Calculated properties

Formula, Space group, System, Theory, Remark, Result
HfZrO4 (hafnium zirconate), Pc, "Co_Hf defect, polar orthorhombic phase, Hf and Zr in alternate (001) planes, charge +1, spin 1, about C1 symmetry, nucleus: O with 2 Hf at 2.01 to 2.23 Å and 1 Zr at 2.16 Å, 4.01 Å from the atom with the most spin", DD-PBE0 on HSE06 geometries, "a lower, rearranged state exists; the ground state is unsure", ¹⁷O Fermi contact term -3.90 MHz; A_dip(¹⁷O) (A∥ = A_iso + 2A_dip) -3.92 MHz; nuclear quadrupole coupling constant of ¹⁷O 1.68 MHz; Voronoi atomic spin population ρ 0.043 electrons
a-InZnO (In:Zn = 1:5), -, "Zn atom (bonded to 4 O; 2.87 Å from the defect) at interstitial H (charge -1; as H on metal; nearest metals Zn at 1.6 Å, Zn at 1.6 Å, Zn at 2.6 Å, Zn at 2.7 Å and Zn at 2.9 Å)", r2SCAN meta-GGA, "not checked against measurements; a learned potential made the glass; the structure isn't a minimum in HSE06; usually not the lowest form at this charge; includes a lasting rearrangement of the glass; without the cell's charged background, about 0.2 eV higher per unit of positive charge; with the core hole its sign may differ", initial-state Zn 1s core-level binding energy shift relative to the Zn average in the defect-free film -0.09 eV; initial-state chemical shift of the Zn 1s XPS binding energy from the same atom's defect-free value -0.01 eV
"a single Ti adatom on bare TiN(111), ending in Ti", -, -, rev-vdW-DF2, -, "closest Ti separation at the energetically most favourable adsorption site 2.67 Å; vertical distance above the outermost atom of the clean surface, at the minimum-energy site 2.04 Å; Bader charge in the ground-state adsorption site -0.06 e; adatom spin moment magnitude (Hirshfeld) at the preferred adsorption site 1.63 Bohr magnetons"
TiC (titanium monocarbide), Fm-3m, "Bi_C defect, rich limits set by the pure elements or spontaneous vacancies, ignoring other compounds", r2SCAN meta-GGA, not checked against measurements, heat of solution of bulk bismuth at the Ti-rich limit 7.55 eV; heat of solution of bulk bismuth at the C-rich limit 8.35 eV